Relaxed structures from a DFT study of Ru at the coincidence interface of Ir(111) with β-Si3N4(0001)

They can include metastable forms and reference structures, such as a clean host or a free molecule. Learned potentials proposed many of the starting structures, and made any amorphous part.

A periodic cell (Ir124N96RuSi72), relaxed in r2SCAN with the first 67 atoms held:
293
Lattice="13.5935 0 0 -6.7967 11.7723 0 -0.6622 -0.2067 22.9038" pbc="T T T"
Ir -0.175 1.789 1.442
Ir 5.171 1.795 1.435
Ir 10.735 1.868 1.389
Ir 0.954 4.197 1.37
Ir -2.969 6.338 1.383
Ir -3.002 11.196 1.44
Ir -0.253 11.193 1.434
Ir 9.219 4.051 1.47
Ir 7.773 6.46 1.53
Ir -0.32 6.565 1.455
Ir 2.485 6.605 1.521
Ir 5.256 11.116 1.526
Ir -1.621 4.132 1.635
Ir 3.691 4.161 1.587
Ir 6.486 4.155 1.584
Ir -4.312 8.729 1.578
Ir 1.13 8.877 1.57
Ir 3.842 8.855 1.643
Ir -5.702 11.151 1.582
Ir 2.544 11.29 1.57
Ir 2.469 1.737 1.694
Ir 7.839 1.787 1.68
Ir 5.148 6.513 1.658
Ir 6.515 8.815 1.656
Ir -1.596 8.893 1.679
Si 2.797 -0.15 20.997
N 4.523 0.003 20.964
N 11.264 1.145 21
N 2.027 1.412 20.97
N 6.979 1.462 20.963
Si 5.244 1.575 20.997
N 0.154 5.288 21.009
N 8.917 5.367 21.014
N -2.249 8.92 20.965
N 1.953 9.21 21.017
N 6.962 9.413 21.047
Si -1.275 10.36 20.984
Si -1.239 2.528 21.108
Si 9.57 3.732 21.108
N 4.636 4.958 21.062
Si -1.589 5.54 21.111
Si 5.614 6.447 21.135
Si 2.742 7.613 21.112
Si 5.185 9.518 21.121
N -2.284 3.933 21.216
N 4.514 7.858 21.194
N 8.872 -0.081 22.366
Si 10.645 0.282 22.378
Si 7.887 1.444 22.43
Si 1.595 2.211 22.436
N 4.719 2.359 22.413
N 2.426 3.825 22.381
Si 4.23 4.003 22.446
Si 1.222 5.179 22.379
Si 8.481 6.345 22.387
N 6.786 6.453 22.375
N 2.162 6.594 22.355
N -4.546 8.063 22.375
Si -2.733 8.147 22.429
Si -5.604 9.538 22.435
Si 1.342 10.043 22.408
N -0.333 10.408 22.403
N 4.593 10.528 22.363
N -4.419 10.777 22.409
N -0.151 2.511 22.5
N 9.013 2.805 22.5
N -2.12 6.487 22.5
Ir 11.981 1.027 3.638
Ir 1.072 5.693 3.635
Ir 9.275 5.686 3.648
Ir 3.862 0.971 3.743
Ir 6.497 0.972 3.744
Ir 5.148 3.345 3.746
Ir -4.332 10.393 3.744
Ir 1.108 10.444 3.74
Ir -1.624 10.466 3.741
Ir 1.072 0.991 3.801
Ir 9.278 1.035 3.809
Ir -0.26 3.344 3.79
Ir 2.427 3.342 3.832
Ir 7.903 3.368 3.788
Ir 10.62 3.365 3.811
Ir -1.615 5.697 3.788
Ir 3.774 5.71 3.784
Ir 6.528 5.686 3.789
Ir -2.97 8.032 3.809
Ir -0.25 8.047 3.773
Ir 7.906 8.027 3.769
Ir 2.436 8.076 3.772
Ir 5.169 8.063 3.827
Ir 6.551 10.422 3.805
Ir 3.84 10.455 3.765
Ir 7.905 0.226 5.939
Ir -0.278 0.205 6.018
Ir 2.437 0.211 5.977
Ir 5.165 0.218 5.992
Ir 10.633 0.205 5.986
Ir -1.627 2.548 5.976
Ir 1.081 2.556 6.012
Ir 3.813 2.558 5.975
Ir 6.544 2.565 5.973
Ir 9.263 2.588 6.009
Ir -2.992 4.935 5.986
Ir -0.245 4.917 5.973
Ir 2.45 4.93 5.972
Ir 5.152 4.902 5.973
Ir 7.885 4.938 5.991
Ir -4.363 7.265 5.954
Ir -1.61 7.259 5.959
Ir 1.123 7.276 5.977
Ir 3.799 7.28 6.011
Ir 6.527 7.265 6.017
Ir -5.696 9.621 5.976
Ir -2.992 9.625 5.957
Ir -0.265 9.633 5.952
Ir 2.456 9.639 5.969
Ir 5.182 9.632 6.026
Ir -0.25 6.49 8.142
Ir -1.628 8.823 8.123
Ir 1.092 8.841 8.144
Ir -2.984 11.177 8.133
Ir -0.192 11.252 8.144
Ir 5.186 1.785 8.178
Ir 7.913 1.796 8.189
Ir 10.648 1.796 8.223
Ir -1.606 4.148 8.163
Ir 1.093 4.146 8.204
Ir 3.794 4.132 8.183
Ir 6.538 4.132 8.185
Ir 9.262 4.161 8.226
Ir -3.049 6.535 8.197
Ir 5.15 6.462 8.187
Ir -4.353 8.828 8.23
Ir 3.791 8.835 8.194
Ir 6.516 8.843 8.229
Ir -5.714 11.223 8.233
Ir 2.477 11.204 8.151
Ir 2.458 1.744 8.254
Ir -0.268 1.754 8.265
Ir 2.418 6.485 8.345
Ir 7.902 6.52 8.262
Ir 5.172 11.168 8.325
Ir -1.49 10.416 10.174
Ir 9.291 0.997 10.331
Ir 2.448 3.326 10.337
Ir -1.676 5.836 10.252
Ir -0.287 8.034 10.294
Ir 5.072 7.986 10.335
Ir -4.338 10.454 10.347
Ir 3.917 0.912 10.389
Ir 6.716 0.977 10.444
Ir -0.229 3.258 10.415
Ir 5.213 3.284 10.411
Ir 7.944 3.359 10.421
Ir 10.684 3.423 10.419
Ir 6.529 5.684 10.388
Ir 1.161 10.387 10.357
Ir 11.904 0.937 10.486
Ru 1.178 1.051 10.489
Ir 3.809 5.552 10.483
Ir 9.212 5.805 10.505
Ir 7.841 8.11 10.493
Ir 6.581 10.425 10.501
Ir 0.967 5.624 10.57
Ir -2.931 8.206 10.584
Ir 2.31 7.998 10.664
Ir 3.793 10.352 10.666
N 2.167 9.658 11.968
Si 5.175 1.836 12.414
N 7.01 9.311 12.358
Si 5.245 9.522 12.443
Si -1.437 10.392 12.44
Si -4.209 11.569 12.444
N 4.323 0.207 12.489
N 11.578 1.091 12.508
N 1.703 1.265 12.48
N 6.811 1.34 12.505
Si -1.168 2.574 12.496
Si 9.382 3.76 12.455
N -2.392 3.866 12.505
N 0.153 5.418 12.52
N 8.992 5.416 12.527
Si -1.571 5.521 12.5
Si 5.79 6.308 12.473
Si 3.229 6.899 12.509
N 4.782 7.82 12.47
N -2.337 8.904 12.489
N 4.26 5.404 12.65
Si 1.546 10.222 13.642
N 9.074 0.049 13.683
N -0.246 10.331 13.745
Si 10.86 0.214 13.783
Si 7.956 1.421 13.777
Si 1.469 2.304 13.82
N 2.206 3.916 13.771
N -4.569 7.869 13.831
Si -2.819 8.018 13.849
Si -5.584 9.293 13.81
N 4.714 2.639 13.88
N 8.95 2.874 13.878
Si 3.916 4.19 13.888
Si 1.158 5.339 13.872
Si 8.39 6.252 13.877
N -2.094 6.411 13.905
N 2.239 6.747 13.909
N 4.757 10.359 13.881
N -4.579 10.702 13.9
N -0.234 2.614 13.953
N 6.638 6.324 13.953
N 2.006 9.317 15.14
N 4.52 0.018 15.209
Si -1.229 10.334 15.236
N 11.322 1.051 15.274
N 6.993 1.448 15.264
N 2.006 1.451 15.275
Si 5.233 1.662 15.263
Si -1.26 2.508 15.331
Si 9.52 3.741 15.305
N -2.311 3.929 15.297
N 4.49 5.004 15.336
N 0.184 5.392 15.326
N 8.836 5.367 15.328
Si -1.584 5.55 15.33
Si 5.56 6.412 15.334
Si 2.734 7.694 15.267
N 4.512 7.853 15.251
N -2.266 8.891 15.282
N 7 9.289 15.27
Si 5.244 9.474 15.299
Si -4.055 11.605 15.283
Si 1.533 10.161 16.637
N 9.046 0.008 16.669
Si 10.811 0.192 16.702
Si 7.995 1.441 16.693
Si 1.519 2.321 16.713
N 4.75 2.512 16.718
N 9.026 2.887 16.746
N 2.241 3.948 16.727
Si 1.199 5.392 16.734
Si 8.325 6.235 16.744
N 2.218 6.853 16.723
N -4.55 7.859 16.731
Si -2.784 8.045 16.719
Si -5.597 9.291 16.714
N -0.234 10.32 16.67
N 4.746 10.343 16.733
N -4.567 10.743 16.717
N -0.252 2.486 16.761
Si 4.007 4.128 16.754
N -2.059 6.423 16.764
N 6.552 6.408 16.767
N 4.517 0.007 18.114
N 11.321 1.045 18.149
N 2.007 1.448 18.147
N 7.01 1.458 18.138
Si 5.237 1.631 18.143
N -2.265 8.895 18.147
N 2.014 9.296 18.108
Si -1.231 10.344 18.12
Si -4.05 11.596 18.145
Si -1.244 2.493 18.197
Si 9.541 3.746 18.19
N -2.286 3.931 18.217
N 4.528 4.981 18.192
N 0.205 5.397 18.172
N 8.802 5.359 18.177
Si -1.564 5.554 18.2
Si 5.559 6.43 18.209
Si 2.747 7.678 18.171
N 4.511 7.86 18.197
N 6.998 9.317 18.162
Si 5.228 9.482 18.185
N 9.051 0.001 19.613
Si 10.815 0.195 19.585
Si 8.012 1.447 19.571
Si 1.52 2.32 19.583
N -0.252 2.482 19.639
N 4.747 2.497 19.581
N 9.04 2.897 19.635
N 2.254 3.945 19.645
Si 4.036 4.119 19.625
Si 1.202 5.38 19.599
Si 8.32 6.231 19.605
N -2.048 6.416 19.641
N 6.561 6.432 19.636
N 2.249 6.809 19.607
N -4.559 7.86 19.637
Si -2.785 8.034 19.579
Si -5.606 9.313 19.605
Si 1.523 10.143 19.566
N -0.237 10.332 19.555
N 4.727 10.346 19.617
N -4.554 10.738 19.579

A periodic cell (Ir124N96RuSi72), relaxed in r2SCAN with the first 67 atoms held:
293
Lattice="13.5935 0 0 -6.7967 11.7723 0 -0.6622 -0.2067 22.9038" pbc="T T T"
Ir -0.175 1.789 1.442
Ir 5.171 1.795 1.435
Ir 10.735 1.868 1.389
Ir 0.954 4.197 1.37
Ir -2.969 6.338 1.383
Ir -3.002 11.196 1.44
Ir -0.253 11.193 1.434
Ir 9.219 4.051 1.47
Ir 7.773 6.46 1.53
Ir -0.32 6.565 1.455
Ir 2.485 6.605 1.521
Ir 5.256 11.116 1.526
Ir -1.621 4.132 1.635
Ir 3.691 4.161 1.587
Ir 6.486 4.155 1.584
Ir -4.312 8.729 1.578
Ir 1.13 8.877 1.57
Ir 3.842 8.855 1.643
Ir -5.702 11.151 1.582
Ir 2.544 11.29 1.57
Ir 2.469 1.737 1.694
Ir 7.839 1.787 1.68
Ir 5.148 6.513 1.658
Ir 6.515 8.815 1.656
Ir -1.596 8.893 1.679
Si 2.797 -0.15 20.997
N 4.523 0.003 20.964
N 11.264 1.145 21
N 2.027 1.412 20.97
N 6.979 1.462 20.963
Si 5.244 1.575 20.997
N 0.154 5.288 21.009
N 8.917 5.367 21.014
N -2.249 8.92 20.965
N 1.953 9.21 21.017
N 6.962 9.413 21.047
Si -1.275 10.36 20.984
Si -1.239 2.528 21.108
Si 9.57 3.732 21.108
N 4.636 4.958 21.062
Si -1.589 5.54 21.111
Si 5.614 6.447 21.135
Si 2.742 7.613 21.112
Si 5.185 9.518 21.121
N -2.284 3.933 21.216
N 4.514 7.858 21.194
N 8.872 -0.081 22.366
Si 10.645 0.282 22.378
Si 7.887 1.444 22.43
Si 1.595 2.211 22.436
N 4.719 2.359 22.413
N 2.426 3.825 22.381
Si 4.23 4.003 22.446
Si 1.222 5.179 22.379
Si 8.481 6.345 22.387
N 6.786 6.453 22.375
N 2.162 6.594 22.355
N -4.546 8.063 22.375
Si -2.733 8.147 22.429
Si -5.604 9.538 22.435
Si 1.342 10.043 22.408
N -0.333 10.408 22.403
N 4.593 10.528 22.363
N -4.419 10.777 22.409
N -0.151 2.511 22.5
N 9.013 2.805 22.5
N -2.12 6.487 22.5
Ir 11.98 1.028 3.639
Ir 1.071 5.694 3.634
Ir 9.274 5.687 3.648
Ir 3.863 0.972 3.742
Ir 6.496 0.973 3.744
Ir 5.145 3.346 3.749
Ir -4.333 10.394 3.744
Ir 1.107 10.446 3.74
Ir -1.625 10.467 3.741
Ir 1.071 0.991 3.801
Ir 9.278 1.035 3.809
Ir -0.263 3.345 3.791
Ir 2.427 3.343 3.83
Ir 7.901 3.37 3.786
Ir 10.621 3.365 3.814
Ir -1.616 5.698 3.787
Ir 3.774 5.712 3.783
Ir 6.527 5.687 3.789
Ir -2.971 8.034 3.809
Ir -0.251 8.048 3.773
Ir 7.905 8.03 3.77
Ir 2.436 8.077 3.772
Ir 5.168 8.063 3.825
Ir 6.55 10.423 3.806
Ir 3.84 10.456 3.766
Ir 7.904 0.228 5.94
Ir -0.281 0.208 6.017
Ir 2.435 0.213 5.977
Ir 5.165 0.22 5.992
Ir 10.63 0.208 5.988
Ir -1.627 2.547 5.981
Ir 1.082 2.56 6.005
Ir 3.809 2.558 5.981
Ir 6.544 2.567 5.973
Ir 9.256 2.592 6.002
Ir -2.994 4.936 5.987
Ir -0.247 4.919 5.973
Ir 2.449 4.933 5.97
Ir 5.15 4.904 5.974
Ir 7.883 4.94 5.991
Ir -4.364 7.268 5.956
Ir -1.611 7.261 5.959
Ir 1.122 7.278 5.977
Ir 3.798 7.282 6.011
Ir 6.525 7.268 6.018
Ir -5.698 9.628 5.982
Ir -2.993 9.627 5.957
Ir -0.267 9.634 5.952
Ir 2.455 9.64 5.969
Ir 5.18 9.632 6.023
Ir -0.251 6.493 8.142
Ir -1.63 8.825 8.123
Ir 1.091 8.843 8.143
Ir -2.985 11.181 8.133
Ir -0.192 11.254 8.144
Ir 2.469 1.755 8.233
Ir 5.189 1.787 8.179
Ir 7.917 1.797 8.191
Ir 10.658 1.789 8.243
Ir 1.091 4.145 8.202
Ir 3.795 4.138 8.182
Ir 6.538 4.134 8.185
Ir -1.609 4.151 8.161
Ir 9.262 4.16 8.226
Ir -3.05 6.537 8.199
Ir 5.15 6.465 8.187
Ir -4.353 8.829 8.231
Ir 3.789 8.838 8.195
Ir 6.512 8.846 8.231
Ir -5.718 11.219 8.224
Ir 2.476 11.206 8.151
Ir -0.281 1.755 8.266
Ir 2.416 6.488 8.345
Ir 7.901 6.522 8.262
Ir 5.167 11.176 8.342
Ir -1.491 10.416 10.174
Ir 9.302 0.995 10.33
Ir 2.449 3.337 10.336
Ir -1.675 5.832 10.251
Ir -0.29 8.035 10.294
Ir 5.071 7.992 10.335
Ir -4.34 10.456 10.348
Ir 3.926 0.911 10.397
Ir 6.712 0.978 10.445
Ir -0.238 3.265 10.412
Ir 5.212 3.285 10.41
Ir 7.945 3.36 10.421
Ir 10.681 3.422 10.414
Ir 6.527 5.686 10.388
Ir 1.159 10.386 10.358
Ru 11.896 0.947 10.478
Ir 1.163 1.053 10.499
Ir 3.807 5.554 10.479
Ir 9.208 5.81 10.507
Ir 7.841 8.11 10.495
Ir 6.576 10.427 10.501
Ir 0.966 5.629 10.572
Ir -2.936 8.208 10.583
Ir 2.306 7.993 10.665
Ir 3.791 10.36 10.661
N 2.168 9.659 11.968
Si 5.172 1.833 12.415
N 7.01 9.312 12.362
Si 5.245 9.526 12.441
Si -1.434 10.386 12.44
N 4.325 0.199 12.492
N 11.556 1.083 12.487
N 1.699 1.238 12.496
N 6.807 1.339 12.507
Si -1.187 2.568 12.488
Si 9.372 3.76 12.453
N -2.404 3.863 12.505
N 0.148 5.416 12.52
N 8.988 5.416 12.526
Si -1.576 5.517 12.499
Si 5.787 6.31 12.473
Si 3.226 6.9 12.51
N 4.779 7.823 12.47
N -2.337 8.9 12.489
Si -4.203 11.55 12.453
N 4.256 5.404 12.649
Si 1.546 10.22 13.642
N 9.07 0.048 13.684
N -0.246 10.327 13.746
Si 10.854 0.214 13.78
Si 7.952 1.42 13.778
Si 1.46 2.296 13.817
N 2.2 3.911 13.767
N -4.571 7.865 13.832
Si -2.821 8.015 13.849
Si -5.586 9.288 13.814
N -0.245 2.604 13.942
N 4.71 2.636 13.881
N 8.944 2.873 13.877
Si 3.911 4.188 13.887
Si 1.154 5.337 13.871
Si 8.386 6.25 13.878
N -2.097 6.408 13.905
N 2.236 6.744 13.909
N 4.757 10.361 13.88
N -4.571 10.688 13.909
N 6.635 6.323 13.953
N 2.005 9.316 15.141
N 4.518 0.017 15.211
N 4.509 7.853 15.25
Si -1.231 10.331 15.236
N 11.317 1.05 15.273
N 2.001 1.446 15.274
N 6.991 1.446 15.265
Si 5.231 1.66 15.264
Si -1.264 2.506 15.328
Si 9.517 3.74 15.304
N -2.314 3.927 15.296
N 4.486 5.003 15.335
N 0.181 5.388 15.325
N 8.833 5.365 15.328
Si -1.587 5.548 15.33
Si 5.557 6.411 15.333
Si 2.731 7.692 15.267
N -2.267 8.888 15.282
N 6.997 9.287 15.272
Si 5.241 9.474 15.299
Si -4.056 11.601 15.287
Si 1.532 10.16 16.637
N 9.043 0.007 16.669
Si 10.808 0.191 16.701
Si 7.993 1.44 16.694
Si 1.517 2.319 16.711
N 4.748 2.511 16.718
N 9.024 2.885 16.746
N 2.239 3.946 16.726
Si 1.197 5.39 16.734
Si 8.322 6.234 16.744
N 2.216 6.851 16.723
N -4.552 7.858 16.731
Si -2.786 8.043 16.719
Si -5.599 9.29 16.715
N -0.235 10.318 16.67
N 4.744 10.342 16.733
N -4.568 10.741 16.72
N -0.254 2.485 16.757
Si 4.005 4.127 16.753
N -2.06 6.422 16.764
N 6.55 6.407 16.767
N 4.516 0.007 18.115
N 11.32 1.044 18.148
N 2.006 1.447 18.146
N 7.009 1.457 18.139
Si 5.236 1.63 18.143
N -2.266 8.894 18.147
N 2.013 9.295 18.108
Si -1.232 10.343 18.12
Si -4.051 11.596 18.147
Si -1.245 2.493 18.195
Si 9.54 3.745 18.189
N -2.287 3.93 18.216
N 4.527 4.98 18.191
N 0.204 5.396 18.172
N 8.8 5.359 18.177
Si -1.565 5.553 18.2
Si 5.558 6.429 18.208
Si 2.745 7.677 18.171
N 4.51 7.859 18.196
N 6.997 9.316 18.163
Si 5.226 9.481 18.185
N 9.05 0.001 19.613
Si 10.815 0.195 19.585
Si 8.011 1.447 19.571
Si 1.519 2.319 19.582
N -0.253 2.482 19.638
N 4.746 2.496 19.582
N 9.039 2.897 19.635
N 2.253 3.944 19.645
Si 4.035 4.119 19.625
Si 1.201 5.38 19.599
Si 8.319 6.231 19.605
N -2.049 6.415 19.641
N 6.56 6.431 19.635
N 2.248 6.809 19.607
N -4.56 7.86 19.637
Si -2.786 8.034 19.579
Si -5.607 9.313 19.606
Si 1.522 10.143 19.566
N -0.237 10.332 19.555
N 4.727 10.346 19.617
N -4.555 10.738 19.58

A periodic cell (Ir124N96RuSi72), relaxed in r2SCAN with the first 67 atoms held:
293
Lattice="13.5935 0 0 -6.7967 11.7723 0 -0.6622 -0.2067 22.9038" pbc="T T T"
Ir -0.175 1.789 1.442
Ir 5.171 1.795 1.435
Ir 10.735 1.868 1.389
Ir 0.954 4.197 1.37
Ir -2.969 6.338 1.383
Ir -3.002 11.196 1.44
Ir -0.253 11.193 1.434
Ir 9.219 4.051 1.47
Ir 7.773 6.46 1.53
Ir -0.32 6.565 1.455
Ir 2.485 6.605 1.521
Ir 5.256 11.116 1.526
Ir -1.621 4.132 1.635
Ir 3.691 4.161 1.587
Ir 6.486 4.155 1.584
Ir -4.312 8.729 1.578
Ir 1.13 8.877 1.57
Ir 3.842 8.855 1.643
Ir -5.702 11.151 1.582
Ir 2.544 11.29 1.57
Ir 2.469 1.737 1.694
Ir 7.839 1.787 1.68
Ir 5.148 6.513 1.658
Ir 6.515 8.815 1.656
Ir -1.596 8.893 1.679
Si 2.797 -0.15 20.997
N 4.523 0.003 20.964
N 11.264 1.145 21
N 2.027 1.412 20.97
N 6.979 1.462 20.963
Si 5.244 1.575 20.997
N 0.154 5.288 21.009
N 8.917 5.367 21.014
N -2.249 8.92 20.965
N 1.953 9.21 21.017
N 6.962 9.413 21.047
Si -1.275 10.36 20.984
Si -1.239 2.528 21.108
Si 9.57 3.732 21.108
N 4.636 4.958 21.062
Si -1.589 5.54 21.111
Si 5.614 6.447 21.135
Si 2.742 7.613 21.112
Si 5.185 9.518 21.121
N -2.284 3.933 21.216
N 4.514 7.858 21.194
N 8.872 -0.081 22.366
Si 10.645 0.282 22.378
Si 7.887 1.444 22.43
Si 1.595 2.211 22.436
N 4.719 2.359 22.413
N 2.426 3.825 22.381
Si 4.23 4.003 22.446
Si 1.222 5.179 22.379
Si 8.481 6.345 22.387
N 6.786 6.453 22.375
N 2.162 6.594 22.355
N -4.546 8.063 22.375
Si -2.733 8.147 22.429
Si -5.604 9.538 22.435
Si 1.342 10.043 22.408
N -0.333 10.408 22.403
N 4.593 10.528 22.363
N -4.419 10.777 22.409
N -0.151 2.511 22.5
N 9.013 2.805 22.5
N -2.12 6.487 22.5
Ir 11.981 1.027 3.638
Ir 1.072 5.692 3.634
Ir 9.274 5.686 3.649
Ir 3.863 0.97 3.744
Ir 6.5 0.973 3.742
Ir 5.146 3.344 3.749
Ir -4.331 10.393 3.745
Ir 1.107 10.444 3.74
Ir -1.625 10.466 3.743
Ir 1.07 0.99 3.799
Ir 9.277 1.035 3.809
Ir -0.26 3.343 3.789
Ir 2.428 3.341 3.832
Ir 7.903 3.367 3.788
Ir 10.621 3.364 3.812
Ir -1.615 5.697 3.787
Ir 3.774 5.71 3.784
Ir 6.528 5.685 3.789
Ir -2.97 8.029 3.805
Ir -0.251 8.047 3.774
Ir 7.907 8.029 3.77
Ir 2.436 8.075 3.771
Ir 5.17 8.062 3.827
Ir 6.552 10.421 3.805
Ir 3.84 10.455 3.765
Ir 7.902 0.225 5.939
Ir -0.278 0.205 6.016
Ir 2.444 0.207 5.985
Ir 5.158 0.213 6.002
Ir 10.631 0.204 5.985
Ir -1.625 2.545 5.979
Ir 1.081 2.555 6.01
Ir 3.811 2.553 5.982
Ir 6.543 2.564 5.974
Ir 9.262 2.587 6.009
Ir -2.991 4.936 5.987
Ir -0.246 4.916 5.971
Ir 2.45 4.93 5.971
Ir 5.152 4.901 5.974
Ir 7.886 4.938 5.989
Ir -4.36 7.267 5.954
Ir -1.61 7.261 5.959
Ir 1.123 7.276 5.976
Ir 3.799 7.28 6.011
Ir 6.528 7.266 6.018
Ir -5.694 9.626 5.981
Ir -2.993 9.633 5.964
Ir -0.268 9.632 5.953
Ir 2.455 9.638 5.969
Ir 5.182 9.632 6.025
Ir -0.247 6.487 8.141
Ir -1.633 8.832 8.124
Ir 1.09 8.841 8.142
Ru -2.985 11.18 8.138
Ir -0.202 11.251 8.142
Ir 2.478 1.744 8.234
Ir 5.186 1.776 8.179
Ir 7.91 1.794 8.189
Ir 10.647 1.794 8.222
Ir -1.607 4.148 8.159
Ir 3.797 4.134 8.181
Ir 6.541 4.136 8.184
Ir 1.092 4.151 8.2
Ir 9.263 4.161 8.226
Ir -3.049 6.54 8.2
Ir 5.152 6.463 8.187
Ir -4.344 8.839 8.226
Ir 3.791 8.835 8.194
Ir 6.518 8.844 8.229
Ir -5.7 11.216 8.221
Ir 2.478 11.203 8.151
Ir -0.27 1.755 8.256
Ir 2.419 6.486 8.345
Ir 7.901 6.516 8.261
Ir 5.168 11.168 8.324
Ir -1.497 10.415 10.168
Ir 9.29 0.994 10.328
Ir 2.451 3.336 10.334
Ir -1.673 5.83 10.25
Ir -0.289 8.034 10.291
Ir 5.075 7.989 10.335
Ir -4.335 10.452 10.344
Ir 3.921 0.908 10.384
Ir 6.71 0.975 10.44
Ir -0.234 3.263 10.415
Ir 5.211 3.281 10.41
Ir 7.943 3.357 10.419
Ir 10.681 3.422 10.419
Ir 6.529 5.685 10.389
Ir 1.157 10.383 10.356
Ir 11.898 0.936 10.485
Ir 1.17 1.049 10.498
Ir 3.81 5.551 10.479
Ir 9.212 5.804 10.504
Ir 7.842 8.107 10.489
Ir 6.576 10.418 10.496
Ir 0.967 5.624 10.57
Ir -2.934 8.207 10.576
Ir 2.311 7.997 10.663
Ir 3.788 10.351 10.666
N 2.166 9.657 11.967
Si 5.179 1.835 12.413
N 7.015 9.311 12.361
Si 5.25 9.521 12.443
Si -1.432 10.389 12.438
N 4.329 0.203 12.486
N 11.582 1.09 12.509
N 1.702 1.24 12.498
N 6.813 1.339 12.503
Si -1.172 2.576 12.498
Si 9.381 3.759 12.455
N -2.394 3.867 12.506
N 0.154 5.419 12.52
N 8.991 5.414 12.525
Si -1.569 5.521 12.499
Si 5.791 6.308 12.473
Si 3.23 6.899 12.508
N 4.784 7.82 12.47
N -2.331 8.901 12.487
Si -4.198 11.554 12.452
N 4.26 5.402 12.648
Si 1.548 10.22 13.642
N 9.077 0.047 13.683
N -0.243 10.329 13.745
Si 10.862 0.213 13.782
Si 7.958 1.419 13.776
Si 1.468 2.299 13.821
N 2.207 3.912 13.768
N -4.566 7.865 13.831
Si -2.816 8.017 13.848
Si -5.581 9.288 13.813
N 4.716 2.637 13.88
N 8.951 2.872 13.878
Si 3.917 4.188 13.887
Si 1.16 5.337 13.872
Si 8.391 6.249 13.877
N -2.092 6.41 13.905
N 2.241 6.745 13.909
N 4.76 10.357 13.88
N -4.566 10.688 13.907
N -0.234 2.617 13.951
N 6.639 6.322 13.953
N 2.007 9.315 15.14
N 4.522 0.017 15.21
Si -1.227 10.332 15.235
N 11.324 1.05 15.274
N 2.006 1.447 15.275
N 6.995 1.446 15.264
Si 5.236 1.66 15.263
Si -1.259 2.507 15.331
Si 9.521 3.74 15.305
N -2.31 3.928 15.298
N 4.491 5.003 15.335
N 0.185 5.39 15.325
N 8.837 5.365 15.328
Si -1.583 5.549 15.33
Si 5.561 6.41 15.334
Si 2.735 7.692 15.267
N 4.513 7.852 15.251
N -2.263 8.889 15.282
N 7.001 9.287 15.271
Si 5.245 9.473 15.299
Si -4.051 11.601 15.286
Si 1.534 10.16 16.637
N 9.047 0.007 16.669
Si 10.812 0.191 16.702
Si 7.997 1.44 16.693
Si 1.52 2.32 16.713
N 4.752 2.511 16.717
N 9.027 2.885 16.746
N 2.242 3.947 16.726
Si 1.2 5.391 16.734
Si 8.326 6.234 16.743
N 2.219 6.852 16.723
N -4.549 7.858 16.731
Si -2.783 8.044 16.718
Si -5.596 9.29 16.715
N -0.233 10.319 16.67
N 4.747 10.342 16.733
N -4.565 10.741 16.72
N -0.251 2.485 16.761
Si 4.008 4.127 16.753
N -2.058 6.422 16.763
N 6.553 6.407 16.767
N 4.518 0.007 18.115
N 11.322 1.044 18.149
N 2.008 1.447 18.148
N 7.011 1.457 18.138
Si 5.238 1.63 18.143
N -2.264 8.894 18.147
N 2.014 9.295 18.108
Si -1.23 10.343 18.119
Si -4.049 11.596 18.147
Si -1.243 2.493 18.197
Si 9.542 3.745 18.19
N -2.285 3.93 18.217
N 4.529 4.98 18.191
N 0.206 5.397 18.172
N 8.802 5.359 18.177
Si -1.563 5.553 18.2
Si 5.56 6.43 18.208
Si 2.747 7.677 18.171
N 4.512 7.859 18.197
N 6.998 9.316 18.163
Si 5.228 9.481 18.185
N 9.051 0.001 19.613
Si 10.815 0.195 19.585
Si 8.012 1.447 19.571
Si 1.52 2.319 19.582
N -0.252 2.482 19.639
N 4.747 2.496 19.581
N 9.04 2.897 19.635
N 2.254 3.944 19.645
Si 4.036 4.119 19.625
Si 1.202 5.38 19.599
Si 8.32 6.231 19.605
N -2.048 6.416 19.641
N 6.561 6.431 19.636
N 2.249 6.809 19.607
N -4.559 7.86 19.637
Si -2.785 8.034 19.578
Si -5.606 9.313 19.606
Si 1.523 10.143 19.566
N -0.236 10.332 19.555
N 4.728 10.346 19.616
N -4.554 10.738 19.58
